When HI on Mo(321) is calculated with detailed balance with unit sticking on r2SCAN+rVV10//rev-vdW-DF2 (remark: the same calculation in rev-vdW-DF2 missed its lab check on binding energies), the desorption rate constant at 200 °C, log10(k/s⁻¹) is 4.1, the desorption rate constant at 300 °C, log10(k/s⁻¹) is 5.9 and the desorption rate constant at 400 °C, log10(k/s⁻¹) is 7.2.